ωB97M-V/SMD//B3LYP-D4 gives the SiF3-NH2 cluster model of silicon nitride at the second transition state of H3PO4-mediated Si–N bond hydrolysis in water (3 further explicit waters, etchant at 1 mol/L, associative path; at this point: 2 H transfers) a Si-N Wiberg bond order (bond to the leaving group) of 0.71, an intrinsic atomic orbital charge on the central Si of 1.99 e and an intrinsic atomic orbital charge on the leaving N of -0.99 e.
transition-state theory on HSE06-D3(BJ)//r2SCAN+rVV10 with a CCSD(T) cluster correction predicts that the etch step (*O)2(*SiF)SiF + HF(g) → (*O)(*SiF)SiF2 + *OH (HF breaking the Si-O back bond; O inserted in two of its back bonds) on (2×1) Si(100) with one fluorine atom chemisorbed on each atom of the surface dimers (lateral cell size: 1.18 nm²) (remark: r2SCAN+rVV10 missed its lab check on barriers) has a log10 of the rate of crossing the barrier in s⁻¹ (from the gas at 1 Torr, per free site, 25 °C) of -10.3, a log10 of the rate of crossing the barrier in s⁻¹ (from the gas at 1 Torr, per free site, 250 °C) of -4.8, a log10 of the rate of crossing the barrier in s⁻¹ (from the gas at 1 Torr, per free site, 600 °C) of -1.8, a log10 of the rate constant of crossing the barrier in s⁻¹ (from the adsorbed state, 25 °C) of -4.0 and a log10 of the rate constant of crossing the barrier in s⁻¹ (from the adsorbed state, 250 °C) of 2.9.
CCSD(T)//ωB97X-D3(BJ) gives the gas-phase dissociative ionization e⁻ + nHexNH2 → CH3CH2CH2CH2CH2CHNH2⁺ + H + 2 e⁻ (parent molecule: hexylamine) a thermochemical threshold energy at 0 K of 9.39 eV.
PBEsol gives O_i in a supercell of m-HfO2(010) between Mo(110) electrode slabs (d = 1.4 Å from the electrode's outermost plane, interface 2, 9.4×10¹³ cm^-2) (remark: one site in one model; only its sign was checked against measurements) a shift of the electron barrier (positive if the effective work function rises) of 0.07 eV.
HSE06 (relaxed in HSE06) predicts that H_i in a-Ga-Zn-O (Ga:Zn = 1:2) (remark: a learned potential made the glass; not checked against measurements) has a standard deviation over sites of the lowest single-hop barrier (charge +1, the proton moves to another O) of 0.21 eV.
r2SCAN gives an O atom (bonded to 3 In and 1 Zn at 2.07 to 2.28 Å) in In-Ga-Zn oxide (amorphous, 3:1:2 metal atomic ratio) (sample 3, generated by quenching, no defect introduced) (remark: such values missed their lab check; a learned potential made the glass) a quadrupole coupling C_Q of ¹⁷O of 4.07 MHz and a field-gradient asymmetry η of 0.35.
HSE06 gives Y on Al's site next to a vacancy of Al in wurtzite AlN (P63mc) (net spin 2 μB at charge -1 and 1 μB at charge -2, in a metastable form at charge -1) a transition level above valence band (-1/-2) of 2.17 eV and a transition level below conduction band (-1/-2) of 3.42 eV.
rev-vdW-DF2 predicts that N-doped Rh(111) (one substitutional N in the topmost layer) (relaxed N position: off-site) (remark: metastable, as the impurity lies lower away from the site) has a height of N above the clean surface's top atoms of 1.13 Å, a displacement of N from the lattice site of 2.20 Å, a distance from N to the nearest Rh of 1.80 Å, a Bader charge of N of -0.57 e and a largest displacement of a host atom of 0.10 Å.
rev-vdW-DF2 predicts that NH3_ads on ruthenium (10-11) (remark: this method missed its lab check on binding energies) has a harmonic free energy of adsorption at 10 Pa (200 °C) of -0.11 eV, a harmonic free energy of adsorption at 10 Pa (300 °C) of 0.10 eV and a harmonic free energy of adsorption at 10 Pa (400 °C) of 0.31 eV.
scalar-relativistic CCSD(T) gives an isolated neutral He–Na atom pair (lowest-energy electronic solution found, classical scattering integral over the repulsive part of the pair potential, energy as ECM) (remark: not checked against measurements) a momentum-transfer cross section (at 100 eV) of 0.977 Å², a momentum-transfer cross section (at 300 eV) of 0.356 Å², a momentum-transfer cross section (at 1000 eV) of 0.111 Å² and a momentum-transfer cross section (at 3000 eV) of 0.0312 Å².
r2SCAN with half a core hole gives the O atom (of those within 4 Å) whose 1s level changes most at an O vacancy (charge 0) in In-Ga-Zn oxide (amorphous, 1:1:4 metal atomic ratio) (remark: such values missed their lab check; a learned potential made the glass; some sites may ionize in a larger cell; some sites include a lasting rearrangement of the glass) a centroid of the O K-edge absorption (over 528 to 548 eV, with 1 eV broadening, calibrated to ZnO's measured peak, mean over 16 sites) of 538.75 eV, a centroid of the O K-edge absorption (over 528 to 548 eV, with 1 eV broadening, calibrated to ZnO's measured peak, lowest of 16 sites) of 538.01 eV, a centroid of the O K-edge absorption (over 528 to 548 eV, with 1 eV broadening, calibrated to ZnO's measured peak, highest of 16 sites) of 539.07 eV, a scatter (1σ) of the centroid of the O K-edge absorption (over 16 sites) of 0.28 eV, a centroid of the O K-edge absorption (over 528 to 548 eV, with 1 eV broadening, calibrated to ZnO's measured peak, mean over the 4 sites where it's bonded to 1 Ga and 3 Zn) of 538.84 eV and a centroid of the O K-edge absorption (over 528 to 548 eV, with 1 eV broadening, calibrated to ZnO's measured peak, mean over the 4 sites where it's bonded to 4 Zn) of 538.69 eV.
r2SCAN-D4//ωB97X-D3(BJ) predicts that gaseous Cu(acac)(NH3) (name: (acetylacetonato)(ammine)copper) (remark: not checked against measurements; the ion is at best metastable; a dipole-bound anion wouldn't show in this basis) has an adiabatic electron affinity (the anion is in loosely held pieces) of -0.50 eV.
r2SCAN + a Boltzmann size-effect model predicts that Pt2CdZn (P4/mmm) (single-crystalline, (001) top surface, in-plane current with I ⟂ [100], specularity parameter p = 0 at all surfaces) (remark: not checked against measurements; its bulk resistivity comes from a calculation that missed its lab check) has a square-wire resistivity at 295 K (5 nm wide) of 36.3 μΩ cm, a square-wire resistivity at 295 K (10 nm wide) of 20.4 μΩ cm and a square-wire resistivity at 295 K (20 nm wide) of 12.1 μΩ cm.
TASK on r2SCAN geometries gives Si3Ge (P-4m2) with Bi on 2.08% of the Ge sites (2.5×10²⁰ cm⁻³) (ordered alloy, periodic array of neutral dopants, at the undoped r2SCAN lattice, no spin-orbit coupling) (remark: not checked against measurements; the sampled k-points may miss some valleys) a Fermi level above the conduction band edge of 0.302 eV.
r2SCAN on HSE06 geometries predicts that Au on Si's site in alpha-quartz SiO2 (P3221) (charge +1, spin 1, about C1 symmetry, nucleus: Si with 4 O at 1.60 to 1.67 Å, 3.2 Å from the atom with the most spin, mean of 2 alike) has a net spin on the atom (in its Voronoi cell) of -0.005 electrons.
B2GP-PLYP-D3(BJ)//ωB97X-D3(BJ) gives the gas-phase dissociative electron attachment e⁻ + CH2SH → CH2⁻ + SH (parent molecule: sulfanylmethyl radical) (remark: not checked against measurements) a thermochemical threshold energy at 0 K of 3.20 eV.
r2SCAN predicts that a freestanding (100) thin film (t = 1.24 nm) of CoSi2 (Fm-3m) (thickness 9 atomic layers, two Si-terminated surfaces, plus an ordered top-side Cl adlayer, areal density 7.1 at./nm², T = 300 K, I ∥ [011], resolved by atomic-sphere weights) has a share of the ballistic conductance (on the adsorbed Cl) of 1.4 %, a share of the ballistic conductance (layer 1 from the top, Si) of 8.1 %, a share of the ballistic conductance (layer 2 from the top, Co) of 18.5 %, a share of the ballistic conductance (layer 3 from the top, Si) of 4.1 %, a share of the ballistic conductance (layer 4 from the top, Co) of 13.5 % and a share of the ballistic conductance (layer 5 from the top, Si) of 4.1 %.
r2SCAN with spin–orbit coupling + Boltzmann transport with a constant mean free path gives MgPt5As (P4/mmm) (cell and coordinates from the r²SCAN meta-GGA) (remark: the same calculation in r2SCAN missed its lab check) an ordinary weak-field Hall coefficient at 295 K (negative if electron-like) (field along a) of 6.12 ×10⁻¹⁰ m³/C, an ordinary weak-field Hall coefficient at 295 K (negative if electron-like) (field along c) of 2.33 ×10⁻¹⁰ m³/C and an ordinary weak-field Hall coefficient at 295 K (negative if electron-like) (averaged over directions) of 4.86 ×10⁻¹⁰ m³/C.
HSE06 on r2SCAN geometries predicts that interstitial Mg in amorphous Si3N4 (Fermi energy at midgap) (remark: not checked against measurements; a learned potential made the glass; no lower charge was tried; the guest binds to a flaw of the glass in some cells) has a most stable charge state of 0.00 e.
HSE06 on r2SCAN+rVV10 geometries predicts that Pca2₁ HfO2 with 6.25% Ti on the cation sites ((001) epitaxial film, biaxial strain of -3%, alloy modelled by one Hf30Ti2O64 SQS, spatially uniform switching by oxygen transit through the metal planes, via Pbcm) has a calculated band gap (at the transition state) of 4.80 eV.
r2SCAN+rVV10 gives a surface Si atom (bonded to 4 Ni and Si, and to N of the adsorbate; level with the adsorbate-free surface's top heavy atom) beside intact adsorbed N2H4 on bare NiSi (010) substrate (Pnma axes, b < a, c) (coverage = 0.89/nm2) (remark: the thin slab distorts; the surface is metastable, as it has a lower form; at best metastable, as a reacted form is lower) a shortest bond length Si-Ni of 2.24 Å, a longest bond length Si-Ni of 2.41 Å, a bond length Si-Si of 2.45 Å and a bond length Si-N (to the adsorbate) of 1.94 Å.
r2SCAN+rVV10 predicts that the reaction Ga-O + H2 → Ga-H + H-O of one molecule with one Ga-O bond in InGaZnO4 in the amorphous state (at one 1.86 Å bond picked as typical, with the attacked Ga bonded to 4 O, and the leaving O to 2 Ga, 1 Zn and 1 In at angles of 83°, 98° and 116° to the bond, before the molecule comes) (remark: a learned potential made the glass) has a Bader charge of the attacked Ga of 1.86 e and a Bader charge of the leaving O of -1.29 e.
rev-vdW-DF2 gives Mo(CH3C(CH2)(CH3)N)((CH3)3CN)(N(CH3)2)2 adsorbed on Mo/N-terminated β-Mo2N(001) a shortest bond from adsorbate Mo to surface Mo of 2.78 Å, a shortest bond from adsorbate C to surface Mo of 2.25 Å, a shortest bond from adsorbate N to surface Mo of 2.03 Å, a longest C-C bond length within the adsorbate of 1.57 Å, a longest Mo-N bond length within the adsorbate of 2.28 Å and a longest C-N bond length within the adsorbate of 1.49 Å.
transition-state theory on rev-vdW-DF2//r2SCAN+rVV10 gives the reaction Hf(NMe2)4 → HfC8H24N4(H)* (in which the surface's O-H bond parts, with what it took from the surface in brackets; Hf(NMe2)4 = tetrakis(dimethylamido)hafnium) at a full inhibitor layer of iodoethane (bound by EtI → C2H5* + I*; 1.7 per nm²), less one molecule per cell, on amorphous HfO2 with 6.7 OH per nm² (1.19 nm² cell, gas at 10 Pa) (remark: not checked against measurements; one patch of a glass that a learned potential made; the product can fall back, so it assumes a further step that takes 1 s; with estimated vibrations) a log10 of the net rate per site in s⁻¹, ignoring competing reactions (150 °C) of 0.8, a log10 of the net rate per site in s⁻¹, ignoring competing reactions (250 °C) of -3.3 and a log10 of the net rate per site in s⁻¹, ignoring competing reactions (350 °C) of -6.1.
LAK on r2SCAN geometries predicts that an O atom (bonded to 3 In at 2.05 to 2.15 Å) in In-Ga-Zn oxide (amorphous, 4:1:1 metal atomic ratio) (sample 4, generated by quenching, no defect introduced) (remark: such values missed their lab check; a learned potential made the glass; the sign means little, as η is near 1) has a quadrupole coupling C_Q of ¹⁷O of 4.97 MHz.
r2SCAN+rVV10 predicts that Cl/Cu(100) with 1.0 Cl atoms nm⁻² adsorbed on the originally clean surface (in-plane supercell area: 1.01 nm2) (remark: from a provisional projection) has a mean Cl-Cu ICOHP (added Cl bonded to 4 Cu) of -0.91 eV and a mean Cl-Cu bond order ICOBI (added Cl bonded to 4 Cu) of 0.12.
r2SCAN-D4//ωB97X-D3(BJ) gives the gas-phase dissociative ionization e⁻ + WPhF5 → WF5 + Ph⁺ + 2 e⁻ (remark: not checked against measurements) a thermochemical threshold energy at 0 K of 10.87 eV.
r2SCAN-D4//ωB97X-D3(BJ) predicts that dissociative electron capture by gaseous SnHCl2 to give SnHCl⁻ and atomic chlorine (remark: not checked against measurements) has a thermochemical threshold energy at 0 K of 1.12 eV.
ωB97M-V without VV10//ωB97X-D3(BJ) gives gaseous BBr3(SMe2) (name: tribromo(dimethyl sulfide)boron) (remark: not checked against measurements) a mean static electronic polarizability of 18.6 Å³.
LC-ωPBE-D3(BJ)/SMD//B3LYP-D4 predicts that the aqueous cleavage of the Si-O bond of Si(CH3)(OH)2-OSiH3 (a cluster model of a low-k organosilicate) by water (helped by H2PO4⁻) (3 further explicit waters, etchant at 1 mol/L, associative path) (remark: this method missed its lab check) has a Gibbs energy of the reactant complex relative to the separated reactants (25 °C) of 13.6 kJ/mol, a Gibbs energy of the intermediate relative to the separated reactants (adduct, 25 °C) of 78.5 kJ/mol and a Gibbs energy of the product complex relative to the separated reactants (25 °C) of 22.5 kJ/mol.
HSE06 gives t-Hf0.5Zr0.5O2 (space group P42/nmc) co-doped with 6.25% La and 3.12% Ce on cation sites plus 1.56% compensating V_O per O site (zero external stress, random alloy modelled by one Zr15Hf14La2CeO63 SQS) (remark: the same calculation in r2SCAN+rVV10 missed its lab check) a mean static permittivity (at fixed strain) of 50.9, a lowest principal static permittivity (at fixed strain) of 23.0, a middle principal static permittivity (at fixed strain) of 53.1 and a highest principal static permittivity (at fixed strain) of 76.5.
HSE06 predicts that substitutional fluorine on the oxygen site neighboring hydrogen at an interstitial site (F_O–H_i) in α-quartz GeO2 (ground-state structure at each charge state q) (remark: the pair may not be bound; not checked against measurements) has a slope of the formation energy with tensile biaxial strain in the (001) plane (charge +2, Fermi level at the valence band top) of 35 meV/%, a slope of the formation energy with tensile strain under uniaxial stress along [100] (charge +2, Fermi level at the valence band top, minimum over orientations) of -19 meV/% and a slope of the formation energy with tensile strain under uniaxial stress along [100] (charge +2, Fermi level at the valence band top, maximum over orientations) of 45 meV/%.